DFT results

Compound & Space group & System & Functional & Remark & Result \\
\hline
bare a-InGaZnO4 surface & - & surface Zn atom (bonded to 3 O, and to P of the adsorbate; 1.6 Å below the adsorbate-free surface's top heavy atom) beside intact adsorbed PH3, coverage 0.86 per nm² & r2SCAN ΔSCF on r2SCAN+rVV10 geometries & its lab check passed, but had no case like this; one small patch, and a learned potential made the glass & core-level Zn 2p3/2 binding-energy shift (relative to the substrate's own line) 0.56 eV; initial-state part of the Zn 2p3/2 shift (relative to the substrate's own line) 0.75 eV; final-state (screening) part of the Zn 2p3/2 shift (relative to the substrate's own line) -0.19 eV \\
amorphous Ta2O5 with 4.7×10¹⁴ OH/cm² & - & reaction O-H* + Ru(tmm)(CO)3 → O-Ru(CO)3(tmm·H)* (Ru(tmm)(CO)3 = tricarbonyl(trimethylenemethane)ruthenium) at a full inhibitor layer of butanethiol (bound by BuSH + OH* → C4H9S* + H2O; 3.1 per nm²), less one molecule per cell,, 1.27 nm² cell & r2SCAN+rVV10 & an unconfirmed saddle; one patch of a glass that a learned potential made; the slab has a lower form & Bader charge of the reacting O atom at the transition state -1.24 e; Bader charge of the reacting H atom at the transition state 0.36 e; Bader charge of the reacting Ru atom at the transition state 0.94 e; Bader charge of the reacting C atom at the transition state -0.28 e \\
dissociative electron capture by gaseous IrCl3(OH) to give IrCl2(OH) + Cl⁻ & - & - & r2SCAN-D4//ωB97X-D3(BJ) & not checked against measurements; a ground state's spin is unsure & thermochemical threshold energy at 0 K -0.71 eV \\
Zn(C2H5)F/Mo(110) & - & - & detailed balance with unit sticking on rev-vdW-DF2 & this method missed its lab check on binding energies; some starts fell apart, so it may be short-lived & log10 of the desorption rate constant in s⁻¹ (200 °C) -2.1; log10 of the desorption rate constant in s⁻¹ (300 °C) 1.2; log10 of the desorption rate constant in s⁻¹ (400 °C) 3.6 \\
amorphous Al2O3 with 7.2×10¹⁴ OH/cm² & - & Mo(CO)6 adsorbed on a full inhibitor layer of ethanol (bound by EtOH + OH* → C2H5O* + H2O; 5.4 per nm²), 1.11 nm² cell & optB88-vdW//r2SCAN+rVV10 & not checked against measurements; one patch of a glass that a learned potential made; the slab has a lower form & molecular adsorption energy (negative if bound) -0.76 eV \\
RuAl(110) (clean surface) & - & Cl atom (in Cl4Ta; bonded to Ta; one of 2 alike) of reacted TaCl5 (split into Cl4Ta (on Al and Ru) and Cl (on Al and Ru)), coverage 1.00 per nm² & r2SCAN ΔSCF on r2SCAN+rVV10 geometries & not checked against measurements; other products may be lower & core-level Cl 2p3/2 binding-energy shift (relative to Cl bonded to Ta in gaseous TaCl5, the mean over its unlike such atoms, after adding the adsorbate-free surface's work function) -2.62 eV; initial-state part of the Cl 2p3/2 shift (relative to Cl bonded to Ta in gaseous TaCl5, the mean over its unlike such atoms, after adding the adsorbate-free surface's work function) -0.61 eV; final-state (screening) part of the Cl 2p3/2 shift (relative to Cl bonded to Ta in gaseous TaCl5, the mean over its unlike such atoms, after adding the adsorbate-free surface's work function) -2.01 eV \\
missing O atom near the interface of amorphous Al2O3 with amorphous InGaZnO4 & - & 6.4 Å into the amorphous InGaZnO4 from interface 1, at a site bonded to 2 In + 2 Zn & TASK & one site in one model; shallow levels aren't counted; the defect moves or rebonds away from this site; a lower structure may be missing & stable charge with the Fermi level at the VBM of amorphous InGaZnO4 2 e; stable charge with the Fermi level at the CBM of amorphous InGaZnO4 0.00 e \\
gaseous Mo(EtCp)(CO)⁻ & - & triplet, anion of: carbonyl(ethylcyclopentadienyl)molybdenum & B2GP-PLYP-D3(BJ)//ωB97X-D3(BJ) & the singlet is spin-contaminated, so the true gap may differ much; a ground state's spin is unsure; spin-contaminated; an electronic state is unsure & electronic energy of the singlet relative to the triplet -0.06 eV \\
In-Zn-O in the amorphous phase (In:Zn at. ratio 1:1) & - & O atom (bonded to 1 In and 3 Zn at 1.93 to 2.18 Å) (the higher in coupling of 2 such), defect-free, quenched sample 2 & r2SCAN with semicore states & such values missed their lab check; a learned potential made the glass; the sign means little, as η is near 1 & quadrupole coupling C_Q of ¹⁷O -1.96 MHz \\
LaPdGa6 & P4/mmm & r2SCAN structure & PBEsol + Boltzmann transport with a constant mean free path & the same calculation in r2SCAN missed its lab check; so anisotropic that a polycrystal's value can lie far from the mean & apparent carrier density from the size of the mean Hall coefficient at 295 K 1.18 ×10²² cm⁻³; Hall mobility at 295 K per nm of mean free path 3.15 cm²/(V s) \\
second transition state in the aqueous cleavage of the Si-N bond of Si(OH)2-NH in the ring Si(OH)2NH(SiH2NH) (a cluster model of silicon nitride) by OH⁻ & - & 3 further explicit waters, etchant at 1 mol/L, associative path; at this point: Si-N breaks and 2 H transfers & ωB97M-V/SMD//B3LYP-D4 & - & Si-N Wiberg bond order (bond to the leaving group) 0.43; intrinsic atomic orbital charge on the central Si 1.79 e; intrinsic atomic orbital charge on the leaving N -1.11 e \\
NiAl(110) (clean surface) & - & Si atom (bonded to H and N, and to 2 Ni of the surface) of intact adsorbed SiH3(NiPr2), coverage 1.08 per nm² & PBEsol ΔSCF on r2SCAN+rVV10 geometries & its lab check passed, but had no case like this; partly dissociated, with a bond stretched by over 18% & core-level Si 2p3/2 binding energy (from the Fermi level, calibrated to one measured line) 100.45 eV \\
LaNi9Si2 & I41/amd & r2SCAN structure & r2SCAN + Boltzmann transport with a constant mean free path & this method missed its lab check; the bands' parts of the mean Hall coefficient nearly cancel, so unequal scattering could change even its sign; so anisotropic that a polycrystal's value can lie far from the mean & ordinary weak-field Hall coefficient at 295 K (negative if electron-like) (field along a) 0.980 ×10⁻¹⁰ m³/C; ordinary weak-field Hall coefficient at 295 K (negative if electron-like) (field along c) -3.19 ×10⁻¹⁰ m³/C; ordinary weak-field Hall coefficient at 295 K (negative if electron-like) (averaged over directions) -0.409 ×10⁻¹⁰ m³/C \\
gaseous V(O)Me⁻ & - & quartet, anion of: methyloxovanadium & PBE0-D3(BJ)//ωB97X-D3(BJ) & the doublet is spin-contaminated, so the true gap may differ much & electronic energy of the doublet relative to the quartet 0.35 eV \\
SiO2/4H-SiC(11-20) stack & - & C atom (bonded to 1 H at 1.10 Å and 3 Si at 1.83 to 1.86 Å; 0.8 Å into the 4H-SiC from the interface) in a stack & PBEsol ΔSCF on HSE06 geometries & atoms' shifts narrowly missed their lab check; one small model of the interface & core-level C 1s binding-energy shift (relative to the mean line inside the 4H-SiC) -0.02 eV; initial-state part of the C 1s shift (relative to the mean line inside the 4H-SiC) -0.53 eV; final-state (screening) part of the C 1s shift (relative to the mean line inside the 4H-SiC) 0.51 eV \\
elementary step CH3NH* → CH2NH* + H* on the Si-terminated (011) surface of PtSi (axes b < a < c) & - & - & RPBE//rev-vdW-DF2 & - & activation barrier from the adsorbed reactant 0.93 eV \\
Ta & Im-3m & H bound to a monovacancy, H next to 5 Ta, including the vacancy's formation, H taken from H2 gas & r2SCAN & not checked against measurements & solution energy (without zero-point energy) 2.30 eV; solution energy (with zero-point energy) 2.31 eV \\
amorphous In-Ga oxide (In:Ga = 1:2) & - & Ga atom (neighbours O at 1.85, 1.90, 1.99 and 2.03 Å; nearest metal Ga at 2.73 Å; 1.8 Å from the defect) at an O vacancy (charge +1; the missing O was bonded to 3 Ga; nearest metals Ga at 1.8 Å, Ga at 2.0 Å, Ga at 2.2 Å, In at 3.3 Å and Ga at 3.4 Å) & LAK on r2SCAN geometries & not checked against measurements; a learned potential made the glass; the isotropic part lacks core polarization; this form is never the stable one in HSE06 & isotropic ⁶⁹Ga hyperfine coupling 845 MHz; principal ⁶⁹Ga hyperfine value (smallest in size) 802 MHz; principal ⁶⁹Ga hyperfine value (middle in size) 804 MHz; principal ⁶⁹Ga hyperfine value (largest in size) 931 MHz \\
[Ta(SO4)2(OH)(H2O)3] species in an aqueous medium & - & dodecahedral, singlet, ligand bound by 4 sulfuryl O; ligand, in any protonation state: sulfate & ωB97M-V/SMD//B3LYP-D4 with no outer waters & - & HOMO energy -10.852 eV; LUMO energy (may be a diffuse state) 0.068 eV; continuum solvation energy -407.1 kJ/mol; dipole moment 29.68 D \\
clean (001) surface of C54-type TiSi2 & - & inhibitor layer of butanethiol (bound by BuSH → C4H9S* + H*), 1.57 nm² cell & rev-vdW-DF2//r2SCAN+rVV10 & r2SCAN+rVV10 missed its lab check on layers' densities and losses; the slab has a lower form & reaction energy per added molecule (from 3.8 to 4.5 per nm²) -1.39 eV; reaction energy per added molecule (from 4.5 to 5.1 per nm²) -1.34 eV; reaction energy per added molecule (from 5.1 to 5.7 per nm²) -0.39 eV \\
amorphous SiO2 with 4.1×10¹⁴ OH/cm² & - & reaction [C11H19O2]* + MoCl5 → Cl* + [C11H19O2]MoCl4 at a full inhibitor layer of 2,2,6,6-tetramethyl-3,5-heptanedione (enol) (bound by Hthd + OH* → C11H19O2* + H2O; 1.4 per nm²), 1.45 nm² cell, gas at 10 Pa & transition-state theory on r2SCAN+rVV10 & not checked against measurements; from a constrained structure, not a true saddle; one patch of a glass that a learned potential made; the final products' energy is unknown; the reference layer relaxed to a lower form; the slab has a lower form; with estimated vibrations & log10 of the net rate per site in s⁻¹, ignoring competing reactions (250 °C) -33.4; log10 of the net rate per site in s⁻¹, ignoring competing reactions (400 °C) -26.3; log10 of the net rate per site in s⁻¹, ignoring competing reactions (550 °C) -21.8 \\
Ta(NtBu)(NEt2)3 adsorbed on Si0.5Ge0.5(100)-(2×1), with one H on each dimer atom & - & coverage 0.41 per nm², intact & RPBE-D3//r2SCAN+rVV10 & not checked against measurements; one random arrangement of the alloy & adsorption energy (negative if bound) -0.77 eV \\
gaseous LaCl2⁺ & - & singlet, cation of: lanthanum dichloride & ωB97X-D3(BJ) & - & Hirshfeld charge on the La atom 1.38 e; Hirshfeld charge on each Cl atom -0.19 e \\
amorphous In-Ga-Zn oxide (In:Ga:Zn = 4:2:3) & - & 32 In atoms, defect-free, quenched sample 6 & r2SCAN & not checked against measurements; a learned potential made the glass & standard deviation over atoms of the initial-state In 1s shift 0.24 eV; lowest initial-state In 1s binding-energy shift (relative to their mean) -0.58 eV; highest initial-state In 1s binding-energy shift (relative to their mean) 0.37 eV \\